Calculated properties

Task: estimate the HSE06 result for Li₄AuCl₃ (space group Pm3̄m, no. 221).
Answer: calculated minimum vertical band gap 4.251 eV